Computed values

At the BEEF-vdW on rescaled rev-vdW-DF2 geometries level, Ru in place of one Si atom in the top plane of the Si-terminated MnP-type RhSi(011) surface (lattice constants ordered b < a < c) (remark: the same calculation in rev-vdW-DF2 missed its lab check on pure metals) shows a Ru-for-Si substitution energy vs. solid ruthenium and silicon of 3.06 eV and a segregation energy ΔE_seg referenced to a like site 4.2 Å beneath the surface (negative values favour this site) of -0.75 eV.
According to BEEF-vdW on rescaled rev-vdW-DF2 geometries, Si-terminated ZrSi2(021) with one Zr atom 4.6 Å below the surface replaced by Al (axes c < a < b) (remark: the same calculation in rev-vdW-DF2 missed its lab check on pure metals; metastable, as a structure with a displaced host atom lies lower) has an Al-for-Zr substitution energy vs. solid aluminum and zirconium of 3.83 eV.
At the rev-vdW-DF2 level, Cu(111) with one Cu atom 2.1 Å below the surface replaced by Zn (remark: this method missed its lab check on pure metals) shows a Zn-for-Cu substitution energy vs. solid zinc and copper of -0.20 eV and a segregation energy ΔE_seg referenced to a like site 4.1 Å beneath the surface (negative values favour this site) of 0.01 eV.
According to rev-vdW-DF2, Ir(100) with one Ir atom 1.8 Å below the surface replaced by Zn (remark: this method missed its lab check on pure metals; the real surface reconstructs, unlike this one) has a Zn-for-Ir substitution energy vs. solid zinc and iridium of 0.07 eV and a segregation energy ΔE_seg referenced to a like site 3.8 Å beneath the surface (negative values favour this site) of 0.01 eV.